First-principles data

At the transition-state theory on rev-vdW-DF2 on r2SCAN+rVV10 geometries level, one Ar atom on free-standing monolayer 1H-MoSe2 with O in place of one Se of the upper face (remark: not checked against measurements; bonds of the sheet break open; new bonds form within the sheet; assumes that the spin changes freely; rough, by a factor of ten or more; no tunnelling) shows a base-10 logarithm of the membrane-crossing rate per opening in s⁻¹ from the gas phase at 1 bar and 25 °C of -135.4 and a base-10 logarithm of the membrane-crossing rate per opening in s⁻¹ from the gas phase at 1 bar and 400 °C of -56.7.